First-principles data

crystal & space group & theory & result \\
\hline
Ni$_{3}$N & R$\bar{3}$c, No. 167 & DFT-PBEsol & magnetic moment 0.00 μB/atom \\
Sc$_{2}$TeSe$_{2}$ & Immm, No. 71 & HSE06+D3 & formation energy -1.76 eV/atom \\